gaseous FeMe⁻, quintet, anion of: methyliron by ωB97X-D3(BJ) -> Fe–C distance 2.070 Å
gaseous Fe(CO)3(NMe3), name: tricarbonyl(trimethylamine)iron by ωB97X-D3(BJ) -> central atom–ligand distance d(Fe–C) 1.838 Å, Fe–N distance 2.099 Å, C–Fe–C interatomic angle 99 °, angle C-Fe-N 119 °
gaseous Fe(CO)3(N2), name: tricarbonyl(dinitrogen)iron by ωB97X-D3(BJ) -> central atom–ligand distance d(Fe–C) 1.842 Å, central atom–ligand distance d(Fe–N) 1.992 Å, narrowest C–Fe–C angle 97 °, maximum C–Fe–C valence angle 99 °, smallest angle subtended at iron by its carbon and nitrogen neighbours 110 °, widest C–Fe–N angle 136 °
gaseous Fe(CO)3(NCMe)⁺, quartet, cation of: (acetonitrile)tricarbonyliron by ωB97X-D3(BJ) (remark: a ground state's spin is unsure) -> central atom–ligand distance d(Fe–C) 2.011 Å, Fe–N distance 2.031 Å, C–Fe–C interatomic angle 109 °, angle C-Fe-N 110 °
gaseous Fe(CO)2(NO)⁺, triplet, cation of: dicarbonyl(nitrosyl)iron by ωB97X-D3(BJ) -> central atom–ligand distance d(Fe–C) 2.036 Å, Fe–N distance 1.748 Å, C–Fe–C interatomic angle 148 °, angle C-Fe-N 106 °
gaseous Fe(CO)3⁻, doublet, anion of: tricarbonyliron by ωB97X-D3(BJ) (remark: a ground state's spin is unsure) -> central atom–ligand distance d(Fe–C) 1.780 Å, C–Fe–C interatomic angle 120 °